Q: What does MACE-MPA-0 (machine-learned potential) give for Ba₃In₂O₃S₃ (Imm2) (remark: without LO-TO splitting)?
A: The highest Γ-point phonon frequency is 553 1/cm.

Task: estimate the r2SCAN meta-GGA result for Cd₃ZnSe₄ (Pm) (at 8 GPa) (remark: without LO-TO splitting).
Answer: highest Γ-point phonon frequency 255 1/cm